With optB88-vdW//r2SCAN+rVV10, we obtain for the reaction O-H* + Ru(acac)3 → O-Ru(acac)2* + Hacac (Ru(acac)3 = tris(acetylacetonato)ruthenium) on amorphous HfO2 film surface with an areal OH density of 6.7/nm² (2.39 nm² cell) (remark: r2SCAN+rVV10 missed its lab check on barriers; one patch of a glass that a learned potential made) an activation barrier relative to the adsorbed state of 1.31 eV and a transition-state level, with the zero of energy at the separated reactants of -0.37 eV. Calculations on the reaction MoH(C5H5)2* + H2 → MoH2(C5H5)* + CpH on TiN(111), with a full layer of O in the places of the next N, and H on one O in three, carrying the product of O-H* + MoCp2H2 → O-MoH(C5H5)2* + H2 (0.93 nm² cell) with rev-vdW-DF2//r2SCAN+rVV10 (remark: not checked against measurements; from a constrained structure, not a true saddle; the precursor's own reaction is doubtful; the reference surface relaxed to a lower form) yield an activation barrier relative to the adsorbed state of 1.29 eV and a transition-state level, with the zero of energy at the separated reactants of 1.19 eV. Calculations on the reaction C10H23Si* + H2O → C10H24OSi + H* at a full inhibitor layer of (dimethylamino)dimethyl(octyl)silane (bound by SiMe2(nOct)(NMe2) + H* → SiC10H23* + C2H7N; 2.8 per nm²) on amorphous SiO2 film surface with an areal OH density of 4.1/nm² (1.45 nm² cell) with HSE06-D3(BJ)//r2SCAN+rVV10 (remark: r2SCAN+rVV10 missed its lab check on layers' densities and losses; one patch of a glass that a learned potential made; the reference surface relaxed to a lower form; the slab has a lower form) yield an activation barrier relative to the adsorbed state of 1.15 eV, a transition-state level, with the zero of energy at the separated reactants of 0.84 eV, a reaction energy from the separated reactants to the adsorbed products of -0.17 eV, an overall energy change of reaction from isolated reactants to isolated products of 1.19 eV and an E_des of the gaseous product of 1.35 eV. Calculations on the reaction C6H15OSi* + H2 → C6H16OSi + H* at a full inhibitor layer of butyl(dimethylamino)dimethylsilane (bound by SiMe2(nBu)(NMe2) + H* → SiC6H15* + C2H7N; 2.7 per nm²) on amorphous Al2O3 film surface with an areal OH density of 7.2/nm² (1.11 nm² cell) with r2SCAN+rVV10 (remark: this method missed its lab check on layers' densities and losses; one patch of a glass that a learned potential made; the slab has a lower form) yield an activation barrier relative to the adsorbed state of 1.88 eV, a transition-state level, with the zero of energy at the separated reactants of 1.79 eV, a reaction energy from the separated reactants to the adsorbed products of 1.77 eV, an overall energy change of reaction from isolated reactants to isolated products of 2.24 eV and an E_des of the gaseous product of 0.47 eV.